Computed values

BeZn3S2TeSe (Amm2, orthorhombic) | PET-OMat-S+D3(BJ) (machine-learned potential) | bulk modulus 68 GPa
CsMgAgSe2 (Cmme) | PBEsol | bulk modulus 21 GPa
CdGaAlSeS2Te (P1) | PET-OMat-S+D3(BJ) (machine-learned potential) | bulk modulus 38 GPa
InGaN2 (P-4m2) | PET-OMAD-S (machine-learned potential) | bulk modulus 152 GPa
V4As2CN (P-3m1, trigonal) | PET-OMAD-S (machine-learned potential) | bulk modulus 203 GPa
TaNiCo (P6_3/mmc, hexagonal) | MACE-MPA-0 (machine-learned potential) | bulk modulus 255 GPa
LaCu2AsP (I4mm, tetragonal) | PBEsol | bulk modulus 106 GPa
LaPt2Au (P4/mmm, tetragonal) | PET-OMAD-S (machine-learned potential) | bulk modulus 138 GPa